Computed values

amorphous HfO2 with 6.7×10¹⁴ OH/cm², reaction [I]* + Hf(NMe2)4 → NMe2* + [I]Hf(NMe2)3 (Hf(NMe2)4 = tetrakis(dimethylamido)hafnium) at a full inhibitor layer of iodoethane (bound by EtI → C2H5* + I*; 1.7 per nm²), less one molecule per cell,, 1.19 nm² cell by optB88-vdW//r²SCAN+rVV10 (remark: not checked against measurements; one patch of a glass that a learned potential made; other bonds change too; the separated products may be too high) => E(separated products) − E(separated reactants) -0.72 eV
TaCl5(ads) → TaCl4(ads) + Cl(ads) on ε-TaN(10-11) (N termination) by rev-vdW-DF2 (remark: it probably has a faster way to split) => TS Ta···Cl distance (bond cleavage) 2.54 Å, modulus of the imaginary harmonic frequency of the transition structure on a rigid slab 17 1/cm, q_ads(TS), net Bader charge -0.97 e, ZPE correction to the forward barrier 0.00 eV
amorphous Ga-Zn-O with Ga:Zn = 1:1, Ga atom (bonded to 4 O; 3.52 Å from the defect) at interstitial H (charge +1; as a hydroxyl; nearest metals Zn at 2.3 Å, Zn at 2.4 Å, Zn at 2.5 Å, Zn at 2.8 Å and Zn at 3.2 Å) by DFT-r2SCAN (remark: such values missed their lab check; a learned potential made the glass) => ⁷¹Ga QCC (C_Q) 12.9 MHz, electric field gradient asymmetry parameter 0.28
a-In–Ga–Zn–O with cation ratio In:Ga:Zn = 1:1:4, O atom (bonded to 4 Zn; 2.95 Å from the defect) at an O vacancy holding one H (charge +1; as H on metal; the missing O was bonded to 1 Ga and 3 Zn; nearest metals Ga at 1.7 Å, Zn at 1.9 Å, Zn at 2.5 Å, Zn at 2.6 Å and Zn at 3.2 Å) by LAK on r²SCAN geometries (remark: such values missed their lab check; a learned potential made the glass; includes a lasting rearrangement of the glass) => ¹⁷O quadrupole coupling constant (C_Q) -2.31 MHz